compound & symmetry & case & method & remark & result \\
\hline
Pd$_4$Mg$_3$Al & No. 229 & - & optB88-vdW & doubtful: it includes the strain energy of another functional's geometry & mixing energy relative to PdAl and PdMg in the Pm$\bar{3}$m structure -17.30 meV atom⁻¹ \\
Ta$_{12}$Ir$_3$Rh & No. 202 & - & PET-OMat-S (machine-learned potential) & - & bulk modulus B$_0$ 223 GPa \\
ZrSn$_4$S$_7$Se$_3$ & No. 156 & P-on-Se substitution (P$_{Se}$) (site 1 of 3), substitution level 1/9 & r2SCAN+D3(BJ) & - & a 3.693 Å; c lattice constant 30.16 Å; avg. dopant–NN distance (3 neighbors) 2.614 Å; change in average atomic volume -0.364 % \\
Na$_2$MgAlF$_7$ weberite & - & - & r2SCAN+D3(BJ)-ATM & - & computed largest energy gap near the Fermi level 7.724 eV; computed HOMO-LUMO energy gap ΔE$_{HL}$ 7.724 eV \\